First-principles data

## 4H-carborundum, point defect In_C, 4H polytype, hexagonal (h) C site, charge +2, 3 unpaired electrons, no free-carrier scattering, 1e20 defects/cm³, averaged over directions
HSE06 (partly with r²SCAN force constants) + T-matrix and Boltzmann transport results
remark: the same calculation in r2SCAN missed its lab check on dopants that give free carriers; leaves out scattering by the defect's spin or reorientation; from a small supercell, whose images affect the defect strongly
lattice thermal conductivity at 300 K with defect scattering from the mass difference only: 167 W/m-K

## α-Al2O3 in R-3c, Nb on Al's site, charge +2, no free-carrier scattering, 1e20 defects/cm³
HSE06 (partly with r²SCAN force constants) + T-matrix and Boltzmann transport results
remark: the same calculation in r2SCAN missed its lab check on dopants that give free carriers; the defect's scattering is probably a little low; may not be converged in the phonon mesh
300 K lattice thermal conductivity k⊥c: 26.8 W/m-K
κph(300 K) along c: 27.5 W/m-K

## wurtzite AlN in P63mc, P on Al's site, charge +2, no free-carrier scattering, averaged over directions
HSE06 (partly with r²SCAN force constants) + T-matrix and Boltzmann transport results
remark: the same calculation in r2SCAN missed its lab check on dopants that give free carriers; the defect's scattering is probably a little low
κL at 300 K with 1 × 10¹⁷ defects/cm³: 340 W/m-K
lattice thermal conductivity at 300 K for a defect concentration of 1 × 10¹⁸ cm⁻³: 339 W/m-K
κph (T = 300 K, n_def = 1 × 10¹⁹ cm⁻³): 327 W/m-K
κph (T = 300 K, N_def = 1 × 10²⁰ cm⁻³): 257 W/m-K
kL (300 K, defect conc. 1e21 cm⁻³): 137 W/m-K

## carbon in Fd-3m, no. 227, point defect Na_i, charge +1, no free-carrier scattering, 1e20 defects/cm³
HSE06 (partly with r²SCAN force constants) + T-matrix and Boltzmann transport results
remark: the same calculation in r2SCAN missed its lab check on dopants that give free carriers; from a small supercell, whose images affect the defect strongly
κ_lat at 300 K with defect-induced IFC changes alone (defect mass set to zero): 838 W/m-K